- monoclinic Sr2Ca4SeTe5 in C2/m, +1% uniaxial strain along [010]: HSE06 calculated direct gap Eg,dir 2.988 eV, hole conductivity effective mass (directional harmonic mean) 0.367 m_e, E_strain 0.528 meV atom⁻¹, uniaxial tensile stress (negative in compression) 0.547 GPa
- Ruddlesden–Popper Li2SrNb2O7 in I4/mmm, +1% biaxial strain in the (001) plane: DD-r²SCANH calculated direct gap Eg,dir 4.071 eV